DFT results

crystal & case & method & remark & result \\
\hline
a-InGaZnO (In:Ga:Zn = 3:1:1) & O atom (bonded to 3 In and 1 Zn; 3.93 Å from the defect) at interstitial H (charge -1; as a hydroxyl; nearest metals In at 2.5 Å, Zn at 2.7 Å, In at 2.7 Å, In at 2.8 Å and Zn at 3.1 Å) & r²SCAN & such values missed their lab check; a learned potential made the glass; it may ionize in a larger cell; metals trap two of the electrons, and in HSE06 such forms are almost never as stable as charge +1; the sign means little, as η is near 1 & ¹⁷O quadrupolar coupling constant C_Q 2.01 MHz; quadrupolar asymmetry 0.95 \\
underdense amorphous InGaZnO$_4$ of density 4.75 g/cm³ & O atom (bonded to 2 In and 1 Ga; 3.41 Å from the defect) at interstitial H (charge -1; as a hydroxyl; nearest metals In at 2.7 Å, In at 2.8 Å, In at 2.8 Å, Ga at 2.8 Å and Ga at 2.9 Å) & HSE06 on r2SCAN geometries & such values missed their lab check; a learned potential made the glass; it may ionize in a larger cell; metals trap two of the electrons, and in HSE06 such forms are almost never as stable as charge +1; includes a lasting rearrangement of the glass; the sign means little, as η is near 1 & ¹⁷O quadrupolar coupling constant C_Q 4.29 MHz \\
a-In-Zn-O (cation ratio In:Zn = 5:1) & O atom (bonded to 3 In; 2.73 Å from the defect) at an O vacancy holding one H (charge +1; as H on metal; the missing O was bonded to 3 In; nearest metals In at 2.1 Å, In at 2.3 Å, In at 2.5 Å, In at 3.1 Å and In at 3.2 Å) & LAK on r2SCAN geometries & such values missed their lab check; a learned potential made the glass & ¹⁷O quadrupolar coupling constant C_Q 3.63 MHz \\
a-InGaZnO (In:Ga:Zn = 2:2:1) & O atom (bonded to 2 In and 1 Zn; 2.92 Å from the defect) at interstitial H (charge -1; as a hydroxyl; nearest metals Zn at 2.6 Å, In at 2.7 Å, In at 2.8 Å, In at 3.0 Å and Ga at 3.2 Å) & LAK on r2SCAN geometries & such values missed their lab check; a learned potential made the glass; metals trap two of the electrons, and in HSE06 such forms are almost never as stable as charge +1; includes a lasting rearrangement of the glass & ¹⁷O quadrupolar coupling constant C_Q 4.85 MHz \\
a-InGaZnO (In:Ga:Zn = 10:1:1) & O atom (bonded to 3 In and 1 Ga at 2.00 to 2.41 Å), defect-free, quenched sample 2 & r2SCAN with semicore states & such values missed their lab check; a learned potential made the glass & ¹⁷O quadrupolar coupling constant C_Q 2.70 MHz \\
a-In-Zn-O (cation ratio In:Zn = 1:3) & O atom (bonded to 3 Zn at 1.88 to 1.96 Å), defect-free, quenched sample 1 & LAK on r2SCAN geometries & such values missed their lab check; a learned potential made the glass; the sign means little, as η is near 1 & ¹⁷O quadrupolar coupling constant C_Q -3.58 MHz \\
a-InGaZnO (In:Ga:Zn = 2:1:2) & O atom (bonded to 2 In, 1 Ga and 1 Zn; 3.24 Å from the defect) at an O vacancy (charge +2; the missing O was bonded to 2 In, 1 Ga and 1 Zn; nearest metals Zn at 1.9 Å, Ga at 2.0 Å, In at 2.4 Å, In at 2.6 Å and Ga at 3.3 Å) & HSE06 on r2SCAN geometries & such values missed their lab check; a learned potential made the glass; the sign means little, as η is near 1 & ¹⁷O quadrupolar coupling constant C_Q 2.94 MHz \\
a-In-Zn-O (cation ratio In:Zn = 1:1) & O atom (bonded to 2 In and 1 Zn; to 3 In and 1 Zn without the defect; 2.55 Å from the defect) at an O vacancy (charge +2; the missing O was bonded to 3 In and 2 Zn; nearest metals In at 2.0 Å, In at 2.4 Å, Zn at 2.5 Å, Zn at 2.7 Å and In at 2.7 Å) & LAK on r2SCAN geometries & such values missed their lab check; a learned potential made the glass & ¹⁷O quadrupolar coupling constant C_Q 4.71 MHz \\
amorphous In-Ga-Zn oxide (In:Ga:Zn = 4:1:1) & O atom (bonded to 1 In, 1 Ga and 2 Zn; 3.35 Å from the defect) at an O vacancy (charge 0; the missing O was bonded to 3 In and 1 Zn; nearest metals In at 1.7 Å, In at 2.1 Å, Zn at 2.3 Å, In at 2.4 Å and Zn at 3.3 Å) & r²SCAN & such values missed their lab check; a learned potential made the glass; it may ionize in a larger cell & ¹⁷O quadrupolar coupling constant C_Q 2.24 MHz; quadrupolar asymmetry 0.81 \\
a-InGaZnO (In:Ga:Zn = 2:3:1) & O atom (bonded to 3 In and 1 Zn; 3.15 Å from the defect) at an O vacancy (charge 0; the missing O was bonded to 2 In, 1 Ga and 1 Zn; nearest metals Ga at 1.6 Å, In at 1.7 Å, Zn at 2.1 Å, In at 2.5 Å and In at 3.5 Å) & LAK on r2SCAN geometries & such values missed their lab check; a learned potential made the glass & ¹⁷O quadrupolar coupling constant C_Q 2.27 MHz \\
a-Ga-Zn-O (cation ratio Ga:Zn = 1:2) & O atom (bonded to 4 Zn at 1.93 to 2.08 Å), defect-free, quenched sample 1 & r²SCAN & such values missed their lab check; a learned potential made the glass; the sign means little, as η is near 1 & ¹⁷O quadrupolar coupling constant C_Q 2.08 MHz; quadrupolar asymmetry 0.91 \\
amorphous In-Ga-Zn oxide (In:Ga:Zn = 3:1:2) & O atom (bonded to 1 In and 3 Zn; to 2 In and 2 Zn without the defect; 3.75 Å from the defect) at interstitial H (charge +1; as a hydroxyl; nearest metals Zn at 2.2 Å, Ga at 2.5 Å, Ga at 2.8 Å, Zn at 2.8 Å and In at 3.0 Å) & LAK on r2SCAN geometries & such values missed their lab check; a learned potential made the glass & ¹⁷O quadrupolar coupling constant C_Q 1.84 MHz \\
a-InGaZnO (In:Ga:Zn = 1:3:2) & O atom (bonded to 1 Ga and 2 Zn; 2.44 Å from the defect) at interstitial H (charge -1; as H on metal; nearest metals Ga at 1.5 Å, Zn at 2.5 Å, In at 2.5 Å, Ga at 3.0 Å and Zn at 3.4 Å) & r²SCAN & such values missed their lab check; a learned potential made the glass; usually not the lowest form at this charge & ¹⁷O quadrupolar coupling constant C_Q 6.73 MHz; quadrupolar asymmetry 0.31 \\
amorphous In-Ga oxide (In:Ga = 1:1) & O atom (bonded to 1 In and 2 Ga; to 2 In and 2 Ga without the defect; 2.56 Å from the defect) at interstitial H (charge -1; as H on metal; nearest metals Ga at 1.7 Å, In at 2.0 Å, In at 2.7 Å, Ga at 3.0 Å and In at 3.6 Å) & HSE06 on r2SCAN geometries & such values missed their lab check; a learned potential made the glass; usually not the lowest form at this charge & ¹⁷O quadrupolar coupling constant C_Q 5.61 MHz \\
a-In-Ga-O (cation ratio In:Ga = 1:5) & O atom (bonded to 3 Ga; 2.65 Å from the defect) at an O vacancy holding two H (charge 0; as two H on metals; the missing O was bonded to 3 Ga; nearest metals Ga at 2.0 Å, Ga at 2.0 Å, Ga at 2.5 Å, Ga at 3.2 Å and Ga at 3.6 Å) & HSE06 on r2SCAN geometries & such values missed their lab check; a learned potential made the glass & ¹⁷O quadrupolar coupling constant C_Q 5.77 MHz \\
a-InGaZnO (In:Ga:Zn = 2:1:3) & O atom (bonded to 1 In and 3 Zn; 3.55 Å from the defect) at interstitial H (charge +1; as a hydroxyl; nearest metals Zn at 2.3 Å, Zn at 2.4 Å, Ga at 2.5 Å, In at 2.9 Å and In at 2.9 Å) & LAK on r2SCAN geometries & such values missed their lab check; a learned potential made the glass & ¹⁷O quadrupolar coupling constant C_Q 1.35 MHz \\